DFT results

Task: estimate the rev-vdW-DF2 result for N2O adsorbed on Ru(0001) precovered with p-cymene at 0.6 molecules per nm² (1.59 nm² cell, cymene: p-cymene).
Answer: net Bader charge of the adsorbate -1.24 e, ΔΦ_ads 0.15 eV and largest harmonic frequency of the adsorbed species 845 1/cm

Q: What does rev-vdW-DF2 give for WOCl4_ad on the Si termination of tetragonal WSi2(112) already bearing I adatoms at an areal density of 5.6 nm⁻² (surface cell area 1.24 nm²) (remark: the surface itself rearranges; the layer rearranges into a higher form than its reference, and a lower one may exist; the layer has a lower arrangement that the search missed; may include a further rebuilding of the surface)?
A: The net Bader charge of the adsorbate is -0.95 e, the ΔΦ_ads is 0.25 eV and the largest harmonic frequency of the adsorbed species is 777 1/cm.